Ti6AlAs2 (space group P31m), neutral Ti vacancy (11-fold site), 27-atom cell / HISS (remark: doubtful: a label or description may not fit the structure that was computed) / electronic density of states near the Fermi level (within about 0.4 eV): 0.476 states/eV per atom
LaIrPtGa₂ (space group Cmme), Au at the Pt position (AuPt), 1 in 6 / MS-B86bl / electronic density of states near the Fermi level (within about 0.4 eV): 0.495 states/eV per atom
V₄In₂CN (space group P3̄m1), B at the N position (B_N), 1 in 4 / HSE12s (remark: doubtful: the cell isn't fully relaxed) / electronic density of states near the Fermi level (within about 0.4 eV): 0.533 states/eV per atom
Co₂Pt₃Ni (space group P4/mmm), Fe at the Co position (FeCo) (site 1 of 3), 25% Fe / LAK / electronic density of states near the Fermi level (within about 0.4 eV): 0.786 states/eV per atom / spin polarization around the Fermi energy: -65.84 % / total spin moment m_s of the cell: 13.76 μ_B / largest on-site spin moment: 3.326 μ_B
NbWMo₂Si₈ (space group I4/mmm) / r2SCAN meta-GGA / electronic density of states near the Fermi level (within about 0.4 eV): 0.219 states/eV per atom
Zr₃Nb₃Au₂ (space group R32) / N12-SX / electronic density of states near the Fermi level (within about 0.4 eV): 0.432 states/eV per atom
Hf₂S₃ (space group R3̄) / r2SCAN+SOC / electronic density of states near the Fermi level (within about 0.4 eV): 0.367 states/eV per atom
AuCu₁₄Zn (space group Amm2), neutral Cu vacancy (VCu) (site 1 of 7), 48-atom cell / r2SCAN+SOC / electronic density of states near the Fermi level (within about 0.4 eV): 0.291 states/eV per atom
SrSc2FeO6 (space group R-3), neutral Sc vacancy, 30-atom cell / GGA-PBEsol / electronic density of states near the Fermi level (within about 0.4 eV): 0.169 states/eV per atom / spin polarization around the Fermi energy: -25.03 % / total spin moment m_s of the cell: 8.999 μ_B / largest on-site spin moment: 2.164 μ_B
Sc₃Co₂Zn₃ (space group P31m) / HSE06 hybrid DFT (remark: doubtful: it relaxed to a cell whose proportions differ from the given one's by over 8%) / electronic density of states near the Fermi level (within about 0.4 eV): 0.477 states/eV per atom
La₈Ge₃AsTe₄ (space group R3̄m), Se at the Te position (SeTe) (site 2 of 2), 1 in 8 / HSE06 hybrid DFT / electronic density of states near the Fermi level (within about 0.4 eV): 0.200 states/eV per atom
L12 SnNi₃ (space group Pm3̄m) / DFT-LDA / electronic density of states near the Fermi level (within about 0.4 eV): 0.865 states/eV per atom